trigonal Sn2MgSSe2 [P-3m1, #164], neutral Mg vacancy (V_Mg), 24-atom cell, from the pure elements
functional: PBE
E_form: 2.18 eV

benitoite (TiBaSi3O9), neutral Ba self-interstitial (Ba_i), 28-atom cell, from the pure elements
functional: PET-OMat-S+D3(BJ) (machine-learned potential)
E_form: 0.19 eV

monoclinic AlScCu2O4 [P2/m, #10], neutral antisite Sc on the Cu sublattice (Sc_Cu) (6-fold site), 32-atom cell, from the pure elements
functional: MACE-MPA-0 (machine-learned potential)
E_form: -2.68 eV

tetragonal lead tetrafluoride [I4/mmm, #139], neutral F vacancy (V_F) (2-fold site), 25-atom cell, Pb-rich
functional: r²SCAN+rVV10
remark: doubtful: it includes the strain energy of another functional's geometry
E_form: 0.68 eV

chalcopyrite-type zinc germanium phosphide, neutral P vacancy (V_P), 32-atom cell, from the pure elements
functional: PBEsol
E_form: 2.10 eV

trigonal Zn2CdMgO4 [P3m1, #156], neutral Mg vacancy (V_Mg), 32-atom cell, from the pure elements
functional: MACE-MPA-0 (machine-learned potential)
E_form: 7.13 eV

tetragonal In2Ag9Au [P4/mmm, #123], neutral antisite In on the Ag sublattice (In_Ag) (site 2 of 4), 24-atom cell, from the pure elements
functional: vdW-DF
E_form: 0.36 eV

Ag2InGaSe4 [C2], neutral Se-on-In antisite, under +2.4% of biaxial strain in the (110) plane, 32-atom cell, from the pure elements
functional: MACE-MPA-0 (machine-learned potential)
E_form: 2.57 eV

tetragonal CdPt5As [P4/mmm, #123], neutral Pt self-interstitial (Pt_i), 28-atom cell, from the pure elements
functional: RPBE
remark: doubtful: it includes the strain energy of another functional's geometry
E_form: 1.82 eV

monoclinic Al5PAs2Sb2 [Cm, #8], neutral Al vacancy (V_Al) (next to 1 As, 1 P and 2 Sb), 30-atom cell, from the pure elements
functional: PET-OMAD-S (machine-learned potential)
E_form: 2.77 eV

orthorhombic Al4Cu2CoIr [Cmm2, #35], neutral Al vacancy (V_Al) (site 3 of 3), 32-atom cell, from the pure elements
functional: optB88-vdW
remark: doubtful: it includes the strain energy of another functional's geometry
E_form: 2.50 eV

orthorhombic potassium monofluorophosphate [Pnma, #62], neutral K vacancy (V_K) (8-fold site), 28-atom cell, from the pure elements
functional: r2SCAN
E_form: 5.16 eV

anti-ThCr2Si2-type BiLa2O2, neutral La vacancy (V_La), 25-atom cell, from the pure elements
functional: PBE
E_form: 6.53 eV

rhombohedral ordered HgSe0.5Te0.5 [R3m, #160], neutral Te self-interstitial (Te_i), 28-atom cell, from the pure elements
functional: PBEsol
E_form: 1.21 eV

orthorhombic Cs3HF2 [Immm, #71], neutral Cs vacancy (V_Cs) (site 2 of 2), 30-atom cell, from the pure elements
functional: MS2
remark: doubtful: it includes the strain energy of another functional's geometry
E_form: 3.08 eV

TiNb3C2N2 [P-6m2], neutral N vacancy, 32-atom cell, from the pure elements
functional: PBE
E_form: 2.00 eV

trigonal niobium digermanide [P3212, #153], neutral Ge vacancy (V_Ge), 27-atom cell, Ge-rich
functional: PET-MAD-S 1.6 (machine-learned potential)
E_form: 1.11 eV

tetragonal ZrGeSb [P4/nmm, #129], neutral Zr vacancy (V_Zr), 24-atom cell, from the pure elements
functional: PET-OMAD-S (machine-learned potential)
E_form: 3.98 eV

rhombohedral ordered Cd0.5Zn0.5Te [R3m, #160], neutral Cd vacancy (V_Cd), 28-atom cell, from the pure elements
functional: r²SCAN+D3(BJ)
remark: doubtful: it includes the strain energy of another functional's geometry
E_form: 2.72 eV

trigonal Ga3InSe2S2 [P3m1, #156], neutral antisite Ga on the In sublattice (Ga_In), 32-atom cell, from the pure elements
functional: PBE+D3(BJ)
E_form: -0.30 eV

trigonal GeSi11 [P3m1, #156], neutral Si vacancy (V_Si) (site 9 of 11), 36-atom cell, Si-rich
functional: r2SCAN
remark: doubtful: it includes the strain energy of another functional's geometry
E_form: 4.15 eV

Hf2ZrNb2S10 [P1], neutral Hf-on-Nb antisite (site 1 of 2), 30-atom cell, from the pure elements
functional: MACE-MPA-0 (machine-learned potential)
remark: doubtful: it includes the strain energy of another functional's geometry
E_form: -1.65 eV

trigonal Hf2CN [P-3m1, #164], neutral Hf vacancy (V_Hf), 36-atom cell, from the pure elements
functional: optB88-vdW
remark: doubtful: it includes the strain energy of another functional's geometry
E_form: 6.01 eV

cubic Al4ZnCdO8 [F-43m, #216], neutral O vacancy (V_O) (next to 3 Al and 1 Cd), 28-atom cell, from the pure elements
functional: PBE
E_form: 4.21 eV